Calculated properties

monoclinic Ga<sub>5</sub>Te<sub>6</sub>Cl<sub>3</sub> (Pm, no. 6) / HSE / calculated band gap 1.3 eV
monoclinic AuAgF<sub>4</sub> (C2/m, no. 12) / r²SCAN / calculated band gap 1.4 eV
monoclinic PdK<sub>2</sub>SeS (C2/m, no. 12) / HSE / calculated band gap 1.9 eV
Tl2CaS2 (R-3m) / r2SCAN+rVV10 / calculated band gap 1.3 eV
orthorhombic CaTeO<sub>3</sub> (Pnma, no. 62) / HSE / calculated band gap 4.8 eV
Na5Co2Al3O10 (C2/m) / HSE / calculated band gap 4.5 eV
KBa2NH2 (R-3m) / G0W0 with spin-orbit coupling / calculated band gap 2.8 eV
monoclinic KB<sub>2</sub>F<sub>7</sub> (Cm, no. 8) / r2SCAN+rVV10 / calculated band gap 9.0 eV